complex of one oxygen vacancy and 2 fluorine atoms near the a-Al2O3/a-InGaZn4O7 interface, 0.4 Å from interface 2 on the amorphous Al2O3 side
functional: r²SCAN
remark: one site in one model; shallow levels aren't counted
stable charge across the gap of amorphous InGaZn4O7: 0.00 e

H_i point defect near the interface of a-HfO2 on a-InGaZn4O7, 0.7 Å from interface 2 in a-HfO2, bonded to 1 O for q = +1 and to 1 In + 1 Zn for q = -1
functional: r²SCAN
remark: one site in one model; shallow levels aren't counted
stable charge across the gap of amorphous InGaZn4O7: 1 e